Simulation summary

RPBE//rev-vdW-DF2 gives the reaction Ir(acac)(CO)2(g) + 12 O3(g) → Ir(s) + 7 CO2(g) + 3/2 H2(g) + 12 O2(g) + 2 H2O(g) (acac: acetylacetonate) (remark: this method missed its lab check, putting depositions too far uphill) a reaction energy (electronic) of -42.33 eV, a reaction free energy ΔG(T = 200 °C, pi = 1 bar for each gas) of -48.61 eV, a reaction free energy ΔG(T = 300 °C, pi = 1 bar for each gas) of -49.90 eV and a reaction free energy ΔG(T = 400 °C, pi = 1 bar for each gas) of -51.16 eV.

LAK on r²SCAN geometries predicts that Ge (Fd-3m) with Si on 1.56% of the Ge sites (6.8×10²⁰ cm⁻³) (periodic array of neutral dopants, at the undoped r2SCAN lattice, no spin-orbit coupling, conduction band edge taken at L) (remark: not checked against measurements) has a zone-folding-corrected conduction-band group velocity relative to the undoped band's, at the Fermi level that one electron per dopant would give of 0.99, a spectral weight of the unfolded conduction band at the level corresponding to one electron per dopant of 99 %, a projection of the conduction band onto Si atoms at the Fermi energy for one electron per dopant atom of 1.2 % and a projected weight of the undoped conduction band on the atom to be replaced, at the level one electron per dopant would reach of 1.6 %.

CCSD(T)//ωB97X-D3(BJ) gives gas-phase negative ion formation via e⁻ + SiH2BrI → SiH2I⁻ + Br (remark: not checked against measurements) a thermodynamic threshold (T = 0 K) of 1.64 eV.

scalar-relativistic r²SCAN gives an isolated system of one neutral neon atom and one neutral silver atom (lowest electronic state found, positive if the Ag end is positive) a dipole moment function μ(R) at R = 1.1 Å of -6.10 D, a dipole moment function μ(R) at R = 1.2 Å of -4.94 D, a dipole moment function μ(R) at R = 1.3 Å of -4.21 D, a dipole moment function μ(R) at R = 1.4 Å of -3.71 D, a dipole moment function μ(R) at R = 1.5 Å of -3.34 D and a dipole moment function μ(R) at R = 1.6 Å of -3.01 D.

transition-state theory on ωB97M-V//r²SCAN+rVV10 gives tricarbonyl(trimethylenemethane)ruthenium adsorbed on a full inhibitor layer of butanethiol (bound by BuSH + OH* → C4H9S* + H2O; 2.7 per nm²), less one molecule per cell, on a-TiO2 slab with 4.1 surface OH per nm² (1.46 nm² cell, gas at 10 Pa) (remark: not checked against measurements; one patch of a glass that a learned potential made; with estimated vibrations) a log10 of the equilibrium fractional coverage by the intact molecule at 250 °C, ignoring reactions of -8.0.

HSE06 ΔSCF gives an O atom (bonded to 2 Si at 1.63 to 1.65 Å with an angle of 110°; 3.6 Å into the amorphous Si2N2O from the interface) in a stack of Si2N2O on Si(001) (remark: atoms' shifts narrowly missed their lab check; one small model of the interface) a core-level shift (CLS) of O 1s from its mean binding energy at interior sites of the amorphous Si2N2O of -0.12 eV.

transition-state theory on rev-vdW-DF2//r²SCAN+rVV10 gives the reaction Ru(PhEt)(Et-chd) → Ru(PhEt)* + Et-chd* (Ru(PhEt)(Et-chd) = (1-ethyl-1,4-cyclohexadiene)(ethylbenzene)ruthenium) at a full inhibitor layer of butanal (bound by butanal → C4H7O* + ½ H2; 3.8 per nm²), less one molecule per cell, on bare Ru(0001) (1.57 nm² cell, gas at 10 Pa) (remark: not checked against measurements; from a constrained structure, not a true saddle; the inhibitors move aside, over an unknown barrier; with estimated vibrations) a log10 of the surface reaction rate constant relative to the adsorbed state, k in s⁻¹, T = 250 °C of -3.2.

ωB97M-V//r²SCAN+rVV10 gives the reaction [C2H3O2]* + HfCp2Cl2 → Cl* + [C2H3O2]Hf(C5H5)2Cl* (HfCp2Cl2 = dichlorobis(cyclopentadienyl)hafnium) at a full inhibitor layer of acetic acid (bound by AcOH + OH* → C2H3O2* + H2O; 6.7 per nm²), less one molecule per cell, on a-HfO2 slab with 6.7 surface OH per nm² (1.19 nm² cell) (remark: not checked against measurements; an unconfirmed saddle; one patch of a glass that a learned potential made) an energy of the transition state with respect to the separated reactants of 0.33 eV and a reaction barrier from the adsorbed state of 1.21 eV.

PBEsol ΔSCF on r²SCAN+rVV10 geometries predicts that a surface W atom (bonded to 10 W, and to N of the adsorbate; 0.1 Å above the adsorbate-free surface's top heavy atom) beside intact adsorbed aniline on adsorbate-free W (110) facet (coverage 0.88 per nm²) (remark: its lab check passed, but had no case like this) has a W 4f7/2 binding energy (referenced to the Fermi level, calibrated to one measured line) of 31.34 eV and a W 4f7/2 relative binding energy (substrate line set to zero) of -0.05 eV.

transition-state theory on optB88-vdW//r²SCAN+rVV10 predicts that phenylphosphonic acid adsorbed on a-Al2O3 slab with 7.2 surface OH per nm² (1.11 nm² cell, gas at 10 Pa) (remark: not checked against measurements; includes a surface proton's move; one patch of a glass that a learned potential made; the slab has a lower form) has a log10 of the equilibrium fractional coverage by the intact molecule at 250 °C, ignoring reactions of 0.0.

r²SCAN+rVV10 gives the reaction O-[C4H12NSi]* + TiCl4 → O-TiCl3* + [C4H12NSi]Cl at a full inhibitor layer of bis(dimethylamino)dimethylsilane (bound by SiMe2(NMe2)2 + H* → SiC4H12N* + C2H7N; 2.1 per nm²), less one molecule per cell, on a-SiO2 slab with 4.1 surface OH per nm² (1.45 nm² cell) (remark: one patch of a glass that a learned potential made; the reference layer relaxed to a lower form; the slab has a lower form) a Bader partial charge on the reacting O atom in the transition-state structure of -1.54 e, a Bader partial charge on the reacting Si atom in the transition-state structure of 2.91 e, a Bader partial charge on the reacting Ti atom in the transition-state structure of 2.12 e and a Bader partial charge on the reacting Cl atom in the transition-state structure of -0.64 e.

r²SCAN+rVV10//rev-vdW-DF2 predicts that adsorbed AlF on Rh(111) (remark: the same calculation in rev-vdW-DF2 missed its lab check; the slab's lower magnetic state isn't used) has an adsorption energy (negative values indicate binding) of -3.70 eV and a ΔEf (vs. Al(s), HF(g), H2(g)) of -3.24 eV.

r2SCAN gives interstitial Si in 4H-SiC (4H polytype, charge -2, C1 symmetry, local vibrational mode: the 3rd highest of 4 found about its light atoms, in a phonon gap) (remark: its lab check passed, but had no case like this; further local modes may be missing) a ²⁸Si→³⁰Si isotope shift of the harmonic frequency for the defect's Si atom of -2.7 cm-1 and an isotopic shift Δω in the harmonic approximation (¹³C relative to ¹²C at a site 1.82 Å from the Si of the defect) of -9.7 cm-1.

transition-state theory on optB88-vdW//r²SCAN+rVV10 predicts that tetrakis(dimethylamido)hafnium adsorbed on a full inhibitor layer of (dimethylamino)trimethylsilane (bound by SiMe3(NMe2) + H* → SiC3H9* + C2H7N; 2.7 per nm²), less one molecule per cell, on amorphous MoO3 with 4.1 OH/nm² (model of the native oxide on Mo) (1.46 nm² cell, gas at 10 Pa) (remark: not checked against measurements; its electronic state is in doubt; one patch of a glass that a learned potential made; with estimated vibrations) has a log10 of the equilibrium fractional coverage by the intact molecule at 250 °C, ignoring reactions of -0.6.

r²SCAN (VASP) gives Pb_Al at the (111) intrinsic stacking fault in Al (space group Fm-3m, No. 225) (remark: this method missed its lab check) a Δγ per 1% of sites (dilute random solution estimate) of -7.2 mJ/m².

r2SCAN gives an O atom (bonded to 2 Ga and 1 Zn at 1.82 to 1.91 Å) in am-InGaZnO4 (defect-free, quenched sample 8) (remark: such values missed their lab check; a learned potential made the glass) a ¹⁷O QCC (C_Q) of 5.13 MHz and a quadrupole asymmetry parameter η of 0.10.

ωB97M-V//ωB97X-D3(BJ) gives gas-phase negative ion formation via e⁻ + MoOF2 → MoOF⁻ + F (remark: not checked against measurements) a thermodynamic threshold (T = 0 K) of 4.20 eV.

scalar-relativistic r²SCAN gives an isolated pair of neutral B and C atoms (lowest electronic state found, classical scattering by the repulsive part of the potential, by centre-of-mass energy) (remark: not checked against measurements) a diffusion cross section at 100 eV of 1.05 Å², a diffusion cross section at 300 eV of 0.449 Å², a diffusion cross section at 1000 eV of 0.155 Å² and a diffusion cross section at 3000 eV of 0.0468 Å².

r2SCAN gives S on Ge's site next to interstitial O in diamond-cubic Ge (space group Fd-3m) (at the measured lattice, charge 0, C1 symmetry, atom: the defect's S, with 3 Ge as neighbours) a maximum eigenvalue of the atom's 3×3 on-site Hessian block (all other atoms frozen) of 13.0 eV/Å², an intermediate principal value of the onsite force-constant tensor Φii (all other atoms clamped) of 8.53 eV/Å² and an on-site force constant along the softest direction (all other atoms fixed) of 1.38 eV/Å².

optB88-vdW//rev-vdW-DF2 predicts that the dissociation of adsorbed H2O into adsorbed OH and H on O-covered, Si-terminated tetragonal MoSi2(112) (7.3 O nm⁻²) (1.24 nm² cell) (remark: the same calculation in rev-vdW-DF2 missed its lab check on clean surfaces' barriers; the layer has a lower arrangement that the search missed; the barrier may be too high, as the path starts above the reactants' lowest state; the surface itself rearranges; counts from the reactant's rearranged layer; the top may be too high, as its layer is in a higher form than the reactant's; may include a further rebuilding of the surface; any barrier to entering the layer is left out) has an apparent activation barrier, referenced to the gas-phase reactant of 0.00 eV.

ωB97M-V//ωB97X-D3(BJ) predicts that gaseous SnF3I (name: trifluoroiodotin) (remark: not checked against measurements) has a vertical ionisation energy (VIE) of 11.07 eV, an IP_ad of 10.58 eV and an adiabatic electron affinity (EA_a) of 2.67 eV.

RPBE gives a 4-atom molybdenum nucleus on the clean TiN(100) surface (lowest form found, unreacted with the surface) (remark: the same calculation in r2SCAN+rVV10 missed its lab check) an average adatom–adatom binding energy per atom of the cluster, isolated-adatom reference (positive = attractive) of 2.01 eV, a ΔE for detaching one adatom to infinite separation on the surface of 3.41 eV, a ΔE per atom relative to bulk metal of 1.95 eV, a binding energy per atom relative to free atoms (positive = bound) of 3.70 eV and an energy to split into supported clusters of 2 and 2 atoms of 2.91 eV.

r²SCAN on HSE06 geometries gives a Ga vacancy defect in wurtzite GaN (space group P63mc, No. 186) (charge -1, spin 1, about Cs symmetry) a combined contribution of all gallium atoms to the net spin magnetisation of -0.04 electrons and a combined contribution of all nitrogen atoms to the net spin magnetisation of 2.04 electrons.

RPBE//rev-vdW-DF2 predicts that the reaction Ni(tmeda)Cl2(g) + 2 SiH2I2(g) → NiSi(s) + tmeda(g) + SiCl2(g) + 2 H2(g) + 2 I2(g) (tmeda: tetramethylethylenediamine) (remark: this method missed its lab check, putting depositions too far uphill) has a reaction energy (electronic) of 1.90 eV, a reaction free energy ΔG(T = 200 °C, pi = 1 bar for each gas) of -0.24 eV, a reaction free energy ΔG(T = 300 °C, pi = 1 bar for each gas) of -0.63 eV and a reaction free energy ΔG(T = 400 °C, pi = 1 bar for each gas) of -1.03 eV.

HISS gives oxygen vacancy (V_O) close to the interface between amorphous SiO2 and amorphous InGaZnO4 (model 2) (1.8 Å into the amorphous SiO2 from interface 1, total charge +1, reaction: among the atoms of Si-H-Si, a step that breaks In-O, In-O, Zn-O, O-Si and Si-H and forms In-O, In-O, Si-Si and O-H) (remark: one path at one site in one model; the products have a lower arrangement; not checked against measurements) an EFS − EIS of 2.10 eV.

HSE06 predicts that an O vacancy near the interface of SiO2 on Si0.75Ge0.25(110) strained to Si (4.7 Å into the amorphous SiO2 from interface 2, at a site bonded to 2 Si) (remark: one site in one model) has a net spin polarization N↑ − N↓ in charge state +1 of 1 μ_B, a closest Si–Si distance across the vacancy at charge +1 of 4.63 Å and a maximum Hirshfeld spin moment on a single atom (Si), charge state +1 of 0.66 μ_B.

one-shot HSE06 on r²SCAN+rVV10 orbitals and geometries predicts that an unsupported 8-cation-layer ZrO2 (101) slab cleaved from the tetragonal P42/nmc phase (indexed on a 3.6 × 3.6 × 5.2 Å cell, in-plane lattice relaxed, with areas as cut, bare) (remark: not checked against measurements; the k-mesh can miss a band edge) has a mean electron affinity χ of the two faces, referenced to the bulk conduction band minimum of 2.56 eV.

DD-RSH-CAM gives Li at a substitutional site in diamond (C) a nearest-neighbour Li–C distance, charge state +1 of 1.72 Å, a Li off-site displacement, q = +1 of 0.47 Å, a nearest-neighbour Li–C distance, charge state 0 of 1.74 Å, a Li off-site displacement, q = 0 of 0.09 Å, a nearest-neighbour Li–C distance, charge state -1 of 1.68 Å and a Li off-site displacement, q = -1 of 0.14 Å.

ωB97M-V//ωB97X-D3(BJ) predicts that the ionizing collision of an electron with a free SbCl5 molecule producing SbCl4 + Cl⁺ + 2e (remark: not checked against measurements) has a thermodynamic threshold (T = 0 K) of 15.39 eV.

transition-state theory on optB88-vdW//r²SCAN+rVV10 gives 3-hexyne adsorbed on amorphous Si3N4 with 4.3 NH2 and 4.3 NH per 100 Å² of surface (1.16 nm² cell, gas at 10 Pa) (remark: not checked against measurements; one patch of a glass that a learned potential made; the slab has a lower form) a log10 of the equilibrium fractional coverage by the intact molecule at 250 °C, ignoring reactions of -4.9.

LAK predicts that L21 AlScCu2 (r2SCAN structure) has an areal ballistic conductance for transport normal to the (001) plane of 0.549 ×10¹⁵ S/m², an areal ballistic conductance for transport normal to the (110) plane of 0.573 ×10¹⁵ S/m² and an areal ballistic conductance for transport normal to the (111) plane of 0.611 ×10¹⁵ S/m².

PBE0-D3(BJ)//ωB97X-D3(BJ) predicts that the gas-phase dissociation SiF2I2 → SiF2I + I (remark: not checked against measurements) has an energy required to break the bond at T = 0 K of 3.14 eV.